DFT results

β-silicon nitride, Rh dopant on a Si site, using elemental reference phases for the atomic chemical potentials; HSE06 (remark: an unsure finite-size correction; a hybrid suits this metal reservoir poorly; not checked against measurements); energy of formation for net charge -5 with the electron chemical potential at the VBM 27.64 eV
α-germanium, Pb substitutional, optimal growth conditions for doping, Pb at 0 eV and Ge at 0 eV on a chemical-potential scale where the pure elements are 0; r2SCAN with HSE06 band edges (remark: an unsure finite-size correction; not checked against measurements); energy of formation for net charge 0 with the electron chemical potential at the VBM 0.93 eV; defect formation energy at mid-gap 0.93 eV
h-boron nitride [P6$_3$/mmc], Mo dopant on a B site, using elemental reference phases for the atomic chemical potentials; HSE06 (remark: a hybrid suits this metal reservoir poorly; not checked against measurements); energy of formation for net charge -2 with the electron chemical potential at the VBM 16.29 eV
rhombohedral Bi2Te3 [R-3m], As on Te's site, on the 6c site with 3 Bi + 2 Te neighbours at a mean 3.36 Å, in the growth that favours it most, with chemical potentials relative to the elements of 0 eV for As and -0.39 eV for Te; r2SCAN+rVV10 with HSE06 band edges + a hydrogenic model with r2SCAN's band mass (remark: not checked against measurements); energy of formation for net charge 0 with the electron chemical potential at the VBM 0.81 eV
ZrO$_2$ (zirconium dioxide) [Pca2$_1$], interstitial Ar, best-case growth conditions for incorporation, μ_Ar = 0 eV with the elemental standard state as zero; r2SCAN with HSE06 band edges (remark: a lower state may be missing; an unsure finite-size correction; not checked against measurements); energy of formation for net charge +4 with the electron chemical potential at the VBM 2.50 eV
ferroelectric lithium tantalate, interstitial As, best-case growth conditions for incorporation, μ_As = 0 eV with the elemental standard state as zero; r2SCAN with HSE06 band edges (remark: a lower state may be missing; the guest may have taken a host atom's site; not checked against measurements); energy of formation for net charge +3 with the electron chemical potential at the VBM -6.66 eV; energy of formation for net charge +1 with the electron chemical potential at the VBM 1.72 eV; defect formation energy at mid-gap 1.50 eV
Ta3N5 [Cmcm], Cl on N's site, on the 8f site with 3 Ta neighbours at a mean 2.01 Å, with chemical potentials relative to the elements of -1.58 eV for Cl and -1.02 eV for N; r2SCAN with HSE06 band edges (remark: not converged with the cell's size; not checked against measurements); energy of formation for net charge +2 with the electron chemical potential at the VBM -2.08 eV; defect formation energy at mid-gap 0.19 eV
tetragonal perovskite BTO, Ru dopant on a Ti site, using elemental reference phases for the atomic chemical potentials; HSE06 (remark: the perfect host is probably unstable at 0 K; a hybrid suits this metal reservoir poorly; not checked against measurements); energy of formation for net charge 0 with the electron chemical potential at the VBM 6.78 eV; energy of formation for net charge -1 with the electron chemical potential at the VBM 8.90 eV; energy of formation for net charge -2 with the electron chemical potential at the VBM 11.29 eV